OH-terminated α-cristobalite SiO₂(101), 4.9 single SiOH/nm², reaction O-Ru(C5H5)* + O3 → O-Ru(C5H5O3)* (oxidant's insertion; following O-H* + RuCp2 → O-Ru(C5H5)* + CpH; the grafted Ru is bonded to one O and one OH of the surface), periodic surface cell, 1.63 nm² by HSE06-D3(BJ)//r2SCAN+rVV10 (remark: not checked against measurements; a barrierless path may exist; a spin crossing wasn't calculated; its electronic state is in doubt; one determinant describes ozone poorly; the surface has already gained unpaired spins) -> E_a (relative to the adsorbed state) 0.87 eV